| compound | symmetry | functional | enthalpy of formation [eV atom⁻¹] |
|---|---|---|---|
| Ag2In | R3m | PET-OMAD-S (machine-learned potential) | 0.03 |
| hafnium tin oxide (HfSnO) | P3m1, #156 | HSE06 hybrid DFT | -1.55 |